Computed values

formula & case & theory & remark & result \\
\hline
NiSi2 & B step edge (close-packed, triangular microfacet) on the (111) face, fluorite structure, unreconstructed, full Si-Ni-Si trilayer termination, stoichiometric single-layer step on vicinal (221), terrace width 11.0 Å, most stable edge in PBEsol at midpoint chemical potentials, lowest-coordinated edge atom 6-fold Ni & PBEsol & such dipoles came out smaller than the few measured ones & step dipole moment per repeat unit (positive when it reduces the work function) -0.152 D \\
one phosphorus atom substituting for silicon in the uppermost plane of the silicon-terminated (112) face of tetragonal MoSi2 & - & BEEF-vdW on rescaled rev-vdW-DF2 geometries & the same calculation in rev-vdW-DF2 missed its lab check on pure metals & ΔE_sub (P from PH3(g) − 3/2 H2(g), Si to Si(s)) -0.54 eV; seg. energy (ref. like site at depth 4.4 Å, negative favors this site) -0.44 eV \\
CH4 adsorbed on Si0.5Ge0.5(100), with OH on each dimer's Si and H on its Ge, on alternate sides of the row & coverage 0.82 per nm², intact & r²SCAN+rVV10 & not checked against measurements; one random arrangement of the alloy & adsorption energy, negative when adsorption is favourable -0.17 eV \\
adsorbate-free Mo(110) & W atom (in F4W; bonded to 4 F, and to Mo of the surface) of the adsorbed product of the step WF5* → WF4* + F* (earlier: WF6 dissociates at its bond to F), θ = 0.89 nm⁻² & r²SCAN on r²SCAN+rVV10 geometries & the product may have lower forms & Bader charge on W in the ground state 1.68 e; final-state Bader charge of W, including the core-hole charge 1.33 e; Bader electrons gained by the adsorbate upon core-hole creation (overestimates the charge transfer) 1.26 \\
transition structure for the gas-phase insertion reaction between SiH2Cl2 and SiF2 to give SiH2ClSiClF2 & along the singlet reaction coordinate & ωB97X-D3(BJ) & - & abs(ν_imag) 225 cm-1; sum of Hirshfeld atomic charges Σq over the fragment from reactant 1 0.00 e \\
zircon-type ZrSiO4 & H_i defect & DD-RSH-CAM & a lower state may be missing; this method missed its lab check & transition level (+/-) above Ev 5.85 eV; transition level (+/-) below Ec 2.13 eV \\
reaction NiCp2* → Ni(Cp)* + (Cp)* on Ni/Si-terminated NiSi(111) & - & optB88-vdW//rev-vdW-DF2 & this method puts whole depositions too far uphill & surface reaction energy ΔE, each adsorbate in its own cell -2.57 eV \\
isomerization of the cyclic adsorbate cyclo[C(CC)CHCH(O)CHCH]* to ring-opened CHCHCH(O)CHCCC* on Ru(10-11) & - & r²SCAN+rVV10//rev-vdW-DF2 & the same calculation in rev-vdW-DF2 missed its lab check & intrinsic activation energy of the surface step, from the adsorbed reactant 1.10 eV \\